First-principles data

| Compound | Space group | Case | Method | Result |
|---|---|---|---|---|
| SnGe2N4 | P21/m, #11 | ε_biax = -1.5% in the (100) plane | GGA-PBEsol | E_strain 5.068 meV per atom; average in-plane stress (tensile positive) -3.803 GPa |
| BiVO4 | P4/nbm | +0.8% uniaxial strain along [100] | GGA-PBEsol | E_strain 0.274 meV per atom; σ_uniaxial (tensile > 0) 0.876 GPa |